First-principles data

AgCo₈ [I4/mmm] by LDA -> computed band gap Eg 0.00 eV
Y₃Sc₂AlN₆ [Pmm2] by HSE06 -> computed band gap Eg 1.17 eV